Simulation summary

When L12 ScGa₃ (space group Pm3̄m) ((111)-plane biaxial strain: -2.25%) is calculated with r2SCAN (remark: without LO-TO splitting), the highest zone-center phonon is 279 cm⁻¹.